Hg3GeS4 in #1 / rVV10 / volume 25 Å³/atom
Zn4Au2Pt3Rh3 in #139, -2.4% axial strain in the [001] direction / SevenNet-0 (machine-learned potential) / volume 15 Å³/atom